We ran binary-encounter-Bethe (BEB) theory on G0W0 levels//ωB97X-D3(BJ) on gaseous CH2 (name: methylene) (remark: not checked against measurements) and found that its total electron-impact ionization cross section at 100 eV is 2.80 Å², its total electron-impact ionization cross section at 200 eV is 2.19 Å², its total electron-impact ionization cross section at 500 eV is 1.27 Å² and its total electron-impact ionization cross section at 1000 eV is 0.763 Å².

We ran binary-encounter-Bethe (BEB) theory on G0W0 levels//ωB97X-D3(BJ) on gaseous Y(vinyl)Cl2 (name: dichloro(vinyl)yttrium) (remark: not checked against measurements) and found that its total electron-impact ionization cross section at 100 eV is 15.9 Å², its total electron-impact ionization cross section at 200 eV is 12.2 Å², its total electron-impact ionization cross section at 500 eV is 7.02 Å² and its total electron-impact ionization cross section at 1000 eV is 4.22 Å².

We ran binary-encounter-Bethe (BEB) theory on G0W0 levels//ωB97X-D3(BJ) on gaseous SiHMeCl2 (name: dichloro(methyl)silane) (remark: not checked against measurements) and found that its total electron-impact ionization cross section at 100 eV is 12.6 Å², its total electron-impact ionization cross section at 200 eV is 9.64 Å², its total electron-impact ionization cross section at 500 eV is 5.48 Å² and its total electron-impact ionization cross section at 1000 eV is 3.28 Å².

When gaseous SiMe(OEt)3 (name: triethoxy(methyl)silane) is calculated with binary-encounter-Bethe (BEB) theory on G0W0 levels//ωB97X-D3(BJ) (remark: not checked against measurements), the total electron-impact ionization cross section at 100 eV is 28.2 Å², the total electron-impact ionization cross section at 200 eV is 22.8 Å², the total electron-impact ionization cross section at 500 eV is 13.5 Å² and the total electron-impact ionization cross section at 1000 eV is 8.21 Å².

When gaseous (CH2SiH2)2 (name: 1,3-disilacyclobutane) is calculated with binary-encounter-Bethe (BEB) theory on G0W0 levels//ωB97X-D3(BJ) (remark: not checked against measurements), the total electron-impact ionization cross section at 100 eV is 13.3 Å², the total electron-impact ionization cross section at 200 eV is 9.98 Å², the total electron-impact ionization cross section at 500 eV is 5.61 Å² and the total electron-impact ionization cross section at 1000 eV is 3.34 Å².

When gaseous HfCl4(NHMe2) (name: tetrachloro(dimethylamine)hafnium) is calculated with binary-encounter-Bethe (BEB) theory on G0W0 levels//ωB97X-D3(BJ) (remark: not checked against measurements), the total electron-impact ionization cross section at 100 eV is 25.2 Å², the total electron-impact ionization cross section at 200 eV is 19.6 Å², the total electron-impact ionization cross section at 500 eV is 11.3 Å² and the total electron-impact ionization cross section at 1000 eV is 6.82 Å².

We ran binary-encounter-Bethe (BEB) theory on G0W0 levels//ωB97X-D3(BJ) on gaseous HBr (name: hydrogen bromide) (remark: not checked against measurements) and found that its total electron-impact ionization cross section at 100 eV is 4.34 Å², its total electron-impact ionization cross section at 200 eV is 3.23 Å², its total electron-impact ionization cross section at 500 eV is 1.80 Å² and its total electron-impact ionization cross section at 1000 eV is 1.07 Å².

We ran binary-encounter-Bethe (BEB) theory on G0W0 levels//ωB97X-D3(BJ) on gaseous CrO2Cl (name: chlorodioxochromium) (remark: not checked against measurements) and found that its total electron-impact ionization cross section at 100 eV is 9.26 Å², its total electron-impact ionization cross section at 200 eV is 7.91 Å², its total electron-impact ionization cross section at 500 eV is 4.96 Å² and its total electron-impact ionization cross section at 1000 eV is 3.09 Å².